DFT results

At the hybrid DFT (HSE06) level, YNiSiN (100) in P4/nmm (3.6 Å thick) (remark: doubtful: it includes the strain energy of another functional's geometry) shows a surface energy of 1.55 J/m².
At the DFT-PBEsol level, Sr$_{2}$SbBr (101) in I4$_{1}$/amd (11.6 Å thick) shows a surface energy of 0.40 J/m².
According to WC, a $\mathrm{Ag_{Mg}}$ center in MgNiIn$_{5}$ intermetallic in P4/mmm (substitution level 1/4) has a substitution energy of 0.56 eV.
According to rVV10, a $\mathrm{N_{S}}$ center (site 2 of 4) in HfTiS$_{2}$Se$_{2}$ in P3m1 (substitution level 1/12) has a substitution energy of 0.98 eV.
According to DFT-PBEsol, the (001) surface of monoclinic Y2O3 in C2/m (5.6 Å film) has an ionization energy of 3.00 eV.
At the r2SCAN+rVV10 level, a $\mathrm{Hf_{Sc}}$ center in wolframite-type ScTaO$_{4}$ (substitution level 1/4) shows a substitution energy of 1.88 eV.
At the DFT (r2SCAN) level, a $\mathrm{Cd_{Pb}}^{×}$ center (site 3 of 3) in Pb$_{5}$CdS$_{6}$ (lead cadmium sulfide) in P$\bar{3}$m1 (36-atom simulation cell) shows a mean outward shift of the defect site's first shell of neighbours of -0.171 Å and a largest shift of a host atom of 0.171 Å.
At the LDA+U level, Hf substituting for V in Mg3V2O8 in Cmce (1 in 4) shows a net spin moment of the cell of 1 μB and a largest spin moment on one atom of 0.286 μB.
According to r2SCAN+D3(BJ), Bi substituting for Mo (site 3 of 3) in WMo3S2Te6 in Pm (1 in 6) has a density of states within about 0.4 eV of the Fermi level of 0.322 states/eV per atom.
At the vdW-DF-cx level, a $\mathrm{Ba_{K}}$ center (site 1 of 2) in K$_{3}$Ta$_{2}$PbO$_{9}$ (potassium tantalum lead oxide) in P$\bar{3}$m1 (substitution level 1/6) shows a density of states within about 0.4 eV of the Fermi level of 0.346 states/eV per atom.
At the MACE-MPA-0 (machine-learned potential) level, HgGeSb$_{2}$ (110) in I$\bar{4}$2d (4.5 Å thick) shows a surface energy of 0.24 J/m².
At the r2SCAN+D3(BJ)-ATM level, a $\mathrm{Se_{Te}}$ center (site 1 of 2) in Cu$_{2}$ZnSiSTe$_{3}$ in Cm (substitution level 1/12) shows a substitution energy of -0.37 eV.
At the LDA+U level, Li$_{3}$UO$_{4}$ (lithium uranium oxide) in I4/mmm shows a largest spin moment on one atom of 1.077 μB.
According to hybrid DFT (HSE06), a $\mathrm{V_{Pt}}^{×}$ center (site 4 of 5) in WPt$_{14}$Pd intermetallic in P4/mmm (32-atom simulation cell, with respect to the elemental phases) (remark: doubtful: it includes the strain energy of another functional's geometry) has a formation energy of 1.16 eV.
At the hybrid DFT (HSE06) level, a $\mathrm{V_{Ti}}^{×}$ center (site 1 of 2) in Ti$_{6}$GaSi (titanium gallium silicide) in P$\bar{6}$m2 (24-atom simulation cell, with respect to the elemental phases) (remark: doubtful: it includes the strain energy of another functional's geometry) shows a formation energy of 2.03 eV.
According to hybrid DFT (HSE06), a (110)-oriented surface of TaOsSb (tantalum osmium antimonide) in F$\bar{4}$3m (13.1 Å thick) has an ionization energy of 4.38 eV.